β-Si3N4(0001) surface terminated with 6.0 NH2 and 6.0 NH per nm², band of the antisymmetric Si-N stretch of NH bonded to two Si (2 modes per cell) at the reacting site after the step N-H* + HfI4 → N-HfI3* + HI, supercell cross-section 1.5 nm² / r²SCAN+rVV10 (remark: not checked against measurements; the product may have lower forms) / infrared intensity (per cell, field normal to the surface): 21 km/mol
wurtzite GaN, point defect Ta_i, total spin moment of 0 μB in the +3 charge state and 1 μB in the +2 charge state / DD-r²SCAN (remark: the same atoms are lower as another defect; such values missed their lab check) / emission width at 0 K (electron capture at charge +3): 0.34 eV / emission width at 0 K (hole capture at charge +2): 0.32 eV
clean m-HfO2(-111), O atom (bonded to H and O, and to Hf of the surface; donating an H bond to O) of intact adsorbed H2O2, 0.76 nm⁻² coverage / r²SCAN ΔSCF on r²SCAN+rVV10 geometries (remark: not checked against measurements; at best metastable, as a reacted form is lower; less sure, as electrons probably drifted into a level that the hole pulls down) / core-level O 1s binding-energy shift (relative to O bonded to H and O in gaseous H2O2): -2.57 eV / final-state (screening) part of the O 1s shift (relative to O bonded to H and O in gaseous H2O2): -2.73 eV
the aqueous cleavage of the Si-Ge bond of SiH3-GeH3 (a cluster model of SiGe) by HF with H3O⁺, 3 further explicit waters, etchant at 1 mol/L, its parts already together, direct path with no adduct / PBE0-D3(BJ)/SMD//B3LYP-D4 (remark: this method missed its lab check) / Gibbs energy of the reactant complex relative to the separated reactants (25 °C): 26.8 kJ/mol / Gibbs energy of the transition state relative to the separated reactants (Si-F forms, Si-Ge breaks and 3 H transfers, 25 °C): 121.5 kJ/mol / Gibbs energy of the product complex relative to the separated reactants (25 °C): -33.2 kJ/mol